First-principles data

Au1 Li1 P2 Sr2 [Pmm2]
functional: PBEsol
atomic volume: 22 Å³ per atom

Cu2 In2 S5 Zn1 [Cm]
functional: PBEsol
enthalpy of formation: -0.6 eV per atom

CaAu4In2 [I4/mmm], -3% biaxial strain in the (100) plane
functional: HSE06
DOS within ~0.2 eV of E_F: 0.275 states/eV per atom

O8 Si3 Zr1 [Cmmm]
functional: HSE06
theoretical E_g: 4.8 eV

Al1 Br6 Ca1 [Fm3̄m]
functional: rSCAN
DOS within ~0.2 eV of E_F: 0.953 states/eV per atom

Cd1 Sn4 Te5 [P6̄m2]
functional: PBEsol
atomic volume: 38 Å³ per atom

Al5 Co1 Pt4 [P4/mmm]
functional: BLYP
DOS within ~0.2 eV of E_F: 0.369 states/eV per atom
spin polarisation near the Fermi level: 1.17 %
largest local magnetic moment (spin contribution): 0.691 μB

NbWMn2 [Pm-3m]
functional: MACE-MPA-0 (machine-learned potential)
Hill shear modulus: 81.16 GPa
Hill-averaged Young's modulus: 220.2 GPa
ω_max(Γ) of the simulation cell: 277.9 cm⁻¹
relative energy E_rel (reference: Fm3̄m ordering): 2.233 meV per atom
Poisson's ratio from the Hill-averaged bulk and shear moduli: 0.356
longitudinal sound velocity v_l (polycrystalline): 5.619 km/s

bixbyite In2O3 [Ia-3], +0.75% biaxial strain in the (111) plane
functional: PBEsol
theoretical E_g: 1.0 eV
experiment: unstrained In2O3 (bixbyite, Ia-3): band gap = 2.7 eV (indirect, from optical absorption, approximate)

I2 O2 Sr2 Zn1 [C2/m]
functional: MACE-MPA-0 (machine-learned potential)
lowest optical phonon frequency at Γ (imaginary shown as negative): 52.30 cm⁻¹

Co1 Cu8 [I4/mmm]
functional: GAM
magnetic moment: 0.2 μB per atom

Ag1 Cu1 Ge1 Te4 Zn1 [I4̄]
functional: SevenNet-0 (machine-learned potential)
atomic volume: 30 Å³ per atom

S2 Se1 Te1 Ti2 [Pmc2₁]
functional: rev-vdW-DF2
atomic volume: 22 Å³ per atom

B20 CrGe [P2₁3], +0.75% uniaxial strain along [111]
functional: HSE06
theoretical E_g: 0.0 eV

Ge2 Se1 Sn1 Te2 [Immm]
functional: PBEsol
atomic volume: 26 Å³ per atom

Cl1 Pr1 Te1 [P4/nmm]
functional: PBEsol
atomic volume: 26 Å³ per atom

Zr4Ni5Ag3Sn4 [P-43m]
functional: PBEsol
DOS within ~0.4 eV of E_F: 0.379 states/eV per atom

Al2 Hf2 O7 [C2/m]
functional: PBEsol
m_h* (harmonic average over directions): 1.651 m0

MgCdSe2 [P-4m2]
functional: r2SCAN
elastic stiffness constant C13: 44.95 GPa
elastic stiffness constant C33: 61.90 GPa
elastic stiffness constant C44: 24.22 GPa
Poisson's ratio from the Hill-averaged bulk and shear moduli: 0.355
longitudinal sound velocity v_l (polycrystalline): 4.053 km/s
v_t (polycrystal): 1.923 km/s

Ge1 Hf2 O8 Zr1 [I4̄2m]
functional: AM05
theoretical direct gap E_g,dir: 4.376 eV

PbGeSeO6 [P312], +1.5% uniaxial strain along [0001]
functional: HSE06
average strain perpendicular to the loading direction: -0.233 %

Co2 Nb3 Ni1 Si3 [P3m1], -1% uniaxial strain along [0001]
functional: r2SCAN
DOS within ~0.2 eV of E_F: 0.388 states/eV per atom
strain energy per atom: 1.050 meV per atom
longitudinal stress in uniaxial tension (+) or compression (−): -1.855 GPa

LuVNO [P4/mmm]
functional: TPSS
largest local magnetic moment (spin contribution): 2.255 μB

Mg3 Se1 Te2 [P3̄m1]
functional: r2SCAN
effective mass of electrons: 0.25 m0